First-principles data

Within HSE06 hybrid DFT, NH4YbCl3 in R3 is found to have a theoretical min. direct gap of 2.73 eV, a theoretical E_gap with SO coupling of 2.08 eV and a theoretical minimum direct band gap with spin-orbit coupling of 2.09 eV.
Within r²SCAN+rVV10, Sn3GeSe4 in Pmn2_1 is found to have a theoretical min. direct gap of 0.37 eV and a theoretical E_gap with SO coupling of 0.21 eV.
CrVF6 in R-3 was studied in HSE06 hybrid DFT, where its theoretical min. direct gap equals 3.74 eV.
Within HSE06 hybrid DFT, C11H11F3N2O4S in P-1 is found to have a theoretical min. direct gap of 3.85 eV and a theoretical E_gap with SO coupling of 3.84 eV.